* rhombohedral ScAlN2 in No. 166: r2SCANh magnetic moment 0.00 μB/atom
* K3Cr(O2)4 in I-42m: r²SCAN (remark: the magnetic order is undecided) magnetic moment 0.08 μB/atom
* Ta2W5Ni2 in I4/mmm: r²SCAN magnetic moment 0.00 μB/atom
* trigonal V2Mn3Fe4Al3 in No. 164: r²SCAN magnetic moment 0.00 μB/atom